Task: estimate the RPBE at r2SCAN's lattice result for the (F_O + H_i) complex in quartz (silicon dioxide) (P3_221, trigonal) (charge 0, C1 symmetry, local vibrational mode: the highest of 4, mainly a stretch of Si-H).
Answer: ν_harm 2473 cm^-1

Q: What does r2SCAN+rVV10 give for the band of the bend of GeH bonded to Ge and two Si (2 modes per cell) at the reacting site after the step SiH2Cl2(g) → SiHCl2* + H* (at the two atoms of one dimer (bare Ge and bare Ge)) on clean, 2×1-reconstructed (001) face of silicon (in-plane cell area of 2.4 nm²) (remark: the product may have lower forms)?
A: The intensity-weighted mean harmonic frequency is 565 cm^-1 and the ω_harm (D in place of H) is 403 cm^-1.

Q: What does PBEsol at r2SCAN's lattice give for the Mg_Si defect in β-silicon nitride (P6_3/m, hexagonal) (charge -2, Cs symmetry, local vibrational mode: the 3rd highest of 3, mostly of atoms other than the defect's Mg) (remark: may lie within the host's longitudinal optical band)?
A: The ν_harm is 1175 cm^-1.

Task: estimate the HSE06 at r2SCAN's lattice result for the Mg_Si defect in 4H-silicon carbide (P6_3mc, hexagonal) (4H polytype, charge -2, C3v symmetry, local vibrational mode: the highest of 4, mostly of atoms other than the defect's Mg, 2-fold degenerate) (remark: may lie within the host's longitudinal optical band).
Answer: ν_harm 975 cm^-1

Q: What does ωB97X-D3(BJ) give for gaseous RuO2Br⁻ (singlet, anion of: bromodioxoruthenium)?
A: The harmonic normal-mode frequency no. 1 of 6 counted from the lowest is 138 cm^-1, the harmonic normal-mode frequency no. 2 of 6 counted from the lowest is 204 cm^-1, the harmonic normal-mode frequency no. 3 of 6 counted from the lowest is 225 cm^-1, the harmonic normal-mode frequency no. 4 of 6 counted from the lowest is 322 cm^-1, the harmonic normal-mode frequency no. 5 of 6 counted from the lowest is 958 cm^-1 and the harmonic normal-mode frequency no. 6 of 6 counted from the lowest is 1030 cm^-1.

Task: estimate the r2SCAN+rVV10 result for the band of the bend of OH bonded to two Al and Mo (mixed with the bend of OH bonded to two Al; the 4th highest in wavenumber of 4 such; one mode per cell) at the reacting site after the step O-H* + MoOCl4 → O-MoOCl3* + HCl on α-Al2O3(0001) (hydroxylated, bridging OH: 15.3 nm⁻²) (in-plane cell area of 1.4 nm²) (remark: such values missed their lab check in r2SCAN+rVV10; the product may have lower forms; less sure, as it couples to atoms that were held).
Answer: ν̃_harm 793 cm^-1

Q: What does PBEsol give for the band of the bend of OH bonded to two Hf (the 4th highest in wavenumber of 4 such; one mode per cell) at the reacting site after the step O-H* + WF6 → O-WF5* + HF on hydroxylated (-111) face of monoclinic-phase HfO2 with singly coordinated OH at 2.3 nm⁻² and bridging OH at 2.3 nm⁻² (in-plane cell area of 1.3 nm²) (remark: such values missed their lab check in r2SCAN+rVV10; the product may have lower forms)?
A: The ν̃_harm is 664 cm^-1.